First-principles data

Task: estimate the r2SCAN result for the (Si_Hf–F_O) defect complex in m-hafnium dioxide (charge +1, on the O site with 3 Hf at 2.04 to 2.14 Å) (remark: such values missed their lab check).
Answer: initial-state O 1s core-level binding energy shift relative to the pristine crystal for an atom 1.9 Å from the defect center 0.55 eV, initial-state O 1s core-level binding energy shift relative to the pristine crystal for an atom 2.0 Å from the defect center 0.44 eV, initial-state O 1s core-level binding energy shift relative to the pristine crystal for an atom 2.1 Å from the defect center 0.26 eV, initial-state O 1s core-level binding energy shift relative to the pristine crystal for an atom 2.3 Å from the defect center 0.23 eV, initial-state O 1s core-level binding energy shift relative to the pristine crystal for an atom 2.6 Å from the defect center -0.53 eV and initial-state O 1s core-level binding energy shift relative to the pristine crystal for an atom 3.0 Å from the defect center 0.72 eV

Q: What does r2SCAN give for the (Ge_Si–As_Si) defect complex in alpha-quartz silicon dioxide (charge +1) (remark: such values missed their lab check)?
A: The initial-state O 1s core-level binding energy shift relative to the pristine crystal for an atom 0.7 Å from the defect center is 2.63 eV, the O 1s binding energy shift from the defect-free crystal in the initial-state approximation, for one atom 2.3 Å from the defect centre (lower value of 2 site types at this distance) is 1.26 eV, the initial-state O 1s core-level binding energy shift relative to the pristine crystal for an atom 2.3 Å from the defect center (higher value of 2 inequivalent site types at that distance) is 2.50 eV, the O 1s binding energy shift from the defect-free crystal in the initial-state approximation, for one atom 2.7 Å from the defect centre (lower value of 2 site types at this distance) is 1.18 eV, the initial-state O 1s core-level binding energy shift relative to the pristine crystal for an atom 2.7 Å from the defect center (higher value of 2 inequivalent site types at that distance) is 2.49 eV and the O 1s binding energy shift from the defect-free crystal in the initial-state approximation, for one atom 2.9 Å from the defect centre (lower value of 2 site types at this distance) is 1.16 eV.